First-principles data

Q: What does hybrid DFT (HSE06) give for Ba1 O3 Zn2 (Cmc21)?
A: The calculated minimum direct energy gap is 3.54 eV, the theoretical density is 5.81 g/cm3 and the decomposition energy ΔEd (compound minus competing phases) is 9 meV atom⁻¹.

Q: What does HSEsol give for HgBeS2 (I-42d)?
A: The calculated minimum direct energy gap is 2.53 eV, the calculated band gap with SOC is 2.52 eV, the theoretical density is 6.10 g/cm3 and the decomposition energy ΔEd (compound minus competing phases) is 30 meV atom⁻¹.

Task: estimate the r2SCAN+U result for copper(II) chromate (CuCrO4) (P-1).
Answer: calculated minimum direct energy gap 1.95 eV

Task: estimate the hybrid DFT (HSE06) result for bismuth triazide (Bi(N3)3) (P-1).
Answer: calculated minimum direct energy gap 3.06 eV

Task: estimate the hybrid DFT (HSE06) result for thorium nitride chloride (ThNCl) (P4/nmm).
Answer: calculated minimum direct energy gap 3.92 eV

Task: estimate the DFT (r2SCAN) result for Ca1 Sn1 Sr1 (Pnma).
Answer: calculated minimum direct energy gap 0.60 eV

Task: estimate the hybrid DFT (HSE06) result for B1 K1 Mg1 O3 (P213).
Answer: calculated minimum direct energy gap 6.32 eV, theoretical density 2.54 g/cm3 and decomposition energy ΔEd (compound minus competing phases) -4 meV atom⁻¹
Experiment gives B1 K1 Mg1 O3 (P213) a density of 2.543 g/cm³ (powder, X-ray density, X-ray diffraction).

Q: What does hybrid DFT (HSE06) give for Ba2SrMoO6 (P21/c)?
A: The calculated minimum direct energy gap is 3.69 eV.

Task: estimate the hybrid DFT (HSE06) result for rutile titanium dioxide (P42/mnm).
Answer: calculated minimum direct energy gap 3.39 eV
In the lab, it shows a smallest direct gap of 3.2 eV (rutile).

Task: estimate the hybrid DFT (HSE06) result for sinoite (disilicon dinitride oxide).
Answer: calculated minimum direct energy gap 6.61 eV

Q: What does hybrid DFT (HSE06) give for spinel cadmium indate?
A: The calculated minimum direct energy gap is 2.62 eV, the theoretical density is 6.95 g/cm3 and the decomposition energy ΔEd (compound minus competing phases) is -37 meV atom⁻¹.
In experiments on it, the density is 6.92 g/cm³ (spinel, powder).

Task: estimate the hybrid DFT (HSE06) result for Bi1 Mg1 O3 (P21/c).
Answer: calculated minimum direct energy gap 2.75 eV